Calculated properties

Within HSE, the Cl–Li complex (Cl_{O}–Li_{Ga}) in monoclinic gallia (charge 0, spin 1/2, on the Ga site with 4 O at a mean 1.84 Å and the O site with 3 Ga at a mean 1.91 Å, about C1 symmetry, nucleus: O with 1 Li at 1.88 Å and 2 Ga at 1.89 to 2.00 Å, with the most spin) is found to have a net p spin on the atom (in its PAW sphere) of 0.652 electrons.

A Sc substitutional on La in A-type lanthanum(III) oxide (charge +1, spin 1/2, about Cs symmetry, nucleus: Sc with 4 O at 1.99 to 2.02 Å, part of the defect, 3.15 Å from the atom with the most spin) was studied in DD-PBE0 on HSE06 geometries (remark: not checked against measurements), where its quadrupole coupling eQVzz/h of ⁴⁵Sc equals -31.8 MHz.

A gain peak (mostly the scissor of NH2 bonded to two Ru) in the infrared difference spectrum (after less before, reacting groups only, field normal to the surface, 20 cm-1 line width) of the step N2H4 → NH2* + NH2* (N2H4 dissociates at its N-N bond) on bare Ru(0001) (1.0 nm² cell) was studied in r2SCAN+rVV10 (remark: not checked against measurements; the product may have lower forms), where its infrared intensity gained (per cell, as that of one line of the same height) equals 55 km/mol.

Within r2SCAN with a full core hole, the mean spectrum of 8 random O atoms in In-Ga-Zn oxide (amorphous, 5:1:6 metal atomic ratio) (quenched sample no. 7, free of defects, convolved with a 1 eV broadening function, energies calibrated on the observed peak of ZnO) (remark: not checked against measurements; a learned potential made the glass) is found to have a peak cross-section of the O K-edge absorption (1st of 2 peaks) of 0.97 Mb and a peak cross-section of the O K-edge absorption (2nd of 2 peaks) of 0.78 Mb.

Within rev-vdW-DF2, HCO adsorbed on Mo(110) with an I precoverage of 5.3 nm⁻² (cell cross-section 1.12 nm^2) is found to have a shortest bond from adsorbate C to surface Mo of 2.10 Å, a shortest bond from adsorbate O to surface Mo of 2.06 Å, a C-H bond length within the adsorbate of 1.10 Å and a C-O bond length within the adsorbate of 1.42 Å.

The reaction ZrH2* + F* + H2(g) → ZrH3* + HF(g) at a top Zr atom (originally bonded to 6 F; already out on the surface, 6.4 Å from its lattice site) on ZrO₂(1̄11) (monoclinic, fluorinated surface, 18.0 F/nm²) (rebuilt surface structure, A_cell = 1.33 nm²) was studied in r2SCAN+rVV10 (remark: not checked against measurements; includes a rearrangement of the surface; the surface has many rebuilt forms, and lower ones may exist; the surface is metastable, as it has a lower form), where its reaction energy of the ligand's uptake equals 1.79 eV.

A free-standing (111) slab, 3.12 nm thick, of cubic purple gold [Fm3̄m] (27-atomic-layer slab, both surfaces Al-terminated, unrelaxed spacing of 0.87 Å to the subsurface Au layer, T = 300 K, transport along [101̄]) was studied in r²SCAN (remark: not checked against measurements), where its ballistic conductance per width equals 25.0 G₀/nm, its ballistic conductance per cross-sectional area equals 0.622 ×10¹⁵ S/m², its ratio to the bulk's ballistic conductance per area equals 0.873 and its ratio to the bulk's conductivity (at the same constant relaxation time) equals 0.642.

Within r2SCAN ΔSCF on r2SCAN+rVV10 geometries, a C atom (bonded to 3 H and Si; one of 3 alike) of intact adsorbed SiMe3(NMe2) on hydroxylated (0001) surface of wurtzite ZnO with 5.6 bridging OH groups per nm² (adsorption density 0.92 nm⁻²) (remark: not checked against measurements; the slab has an unscreened polarization field; a bond of the surface opens) is found to have a core-level C 1s binding-energy shift (relative to C bonded to 3 H and Si in gaseous SiMe3(NMe2)) of -1.27 eV, an initial-state part of the C 1s shift (relative to C bonded to 3 H and Si in gaseous SiMe3(NMe2)) of -0.09 eV and a final-state (screening) part of the C 1s shift (relative to C bonded to 3 H and Si in gaseous SiMe3(NMe2)) of -1.18 eV.

Within r2SCAN+rVV10//rev-vdW-DF2, the reaction Ni(dmap)* + H* → Ni* + Hdmap* on Al-terminated NiAl(100) (Hdmap: 1-dimethylamino-2-propanol, dmap: 1-dimethylamino-2-propoxide) (remark: this method puts whole depositions too far uphill) is found to have a reaction energy (each species adsorbed separately) of 1.96 eV.

interstitial H in amorphous Ga-Zn oxide (Ga:Zn = 1:1) (162-atom sample no. 7) was studied in HSE06 (relaxed in HSE06) + transition-state theory with r2SCAN prefactors (remark: a learned potential made the glass; the activation energy is too high, to judge by measurements), where its log10 of the defect's diffusivity in cm²/s (at 100 °C, Fermi level at the conduction band minimum, with trapping at charge -1) equals -17.3, its log10 of the defect's diffusivity in cm²/s (at 200 °C, Fermi level at the conduction band minimum, with trapping at charge -1) equals -14.1, its log10 of the defect's diffusivity in cm²/s (at 300 °C, Fermi level at the conduction band minimum, with trapping at charge -1) equals -12.0 and its log10 of the defect's diffusivity in cm²/s (at 400 °C, Fermi level at the conduction band minimum, with trapping at charge -1) equals -10.6.

An O atom (neighbours Ga at 1.84 Å (which has 4 O), Ga at 1.86 Å (4 O), Ga at 2.00 Å (4 O); 3.69 Å from the defect) at interstitial H (charge -1; as H on metal; nearest metals Ga at 1.7 Å, Zn at 1.8 Å, Ga at 2.7 Å, Ga at 3.1 Å and In at 3.2 Å) in In-Ga-Zn oxide (amorphous, 2:3:1 metal atomic ratio) was studied in r²SCAN (remark: not checked against measurements; a learned potential made the glass; usually not the lowest form at this charge; without the cell's charged background, about 0.2 eV higher per unit of positive charge; with the core hole its sign may differ), where its initial-state O 1s binding-energy shift (relative to its element's mean in the defect-free film) equals 0.46 eV and its initial-state O 1s binding-energy shift (relative to the same atom without the defect) equals -0.28 eV.

Within RPBE on rescaled r2SCAN geometries, a free-standing (101) slab, 0.36 nm thick, of tetragonal Os₂Al₃ [I4/mmm] (6-layer slab, Al-terminated on both sides, outermost Al–Al interlayer spacing 0.59 Å before relaxation) (remark: not checked against measurements) is found to have an excess energy over the bulk crystal (0 K, surplus atoms referred to Al metal) of 0.700 eV/atom and an excess energy per nominal surface area (0 K, surplus atoms referred to Al metal) of 1.46 J/m².